Q: What does transition-state theory on rev-vdW-DF2//r2SCAN+rVV10 (no better than guessing on published processes) give for the initial uptake of tricarbonyl(trimethylenemethane)ruthenium after the inhibitor trimethoxy(propyl)silane (100 Pa; a layer with a one-molecule gap in each cell wherever it stays) on bare Ru(0001) vs. a-Ta2O5 (4.7 OH/nm²) (precursor at 10 Pa) (remark: this method missed its lab check on sticking probabilities; first steps on ideal surfaces, not a film's selectivity; one patch of a glass that a learned potential made; the slab has a lower form; this approach missed its lab check on selectivity; uptake on Ru(0001) may be too high; uptake on Ta2O5 may be too high)?
A: The log10 of the uptake rate on Ru(0001) over that on Ta2O5 (150 °C) is 11.4.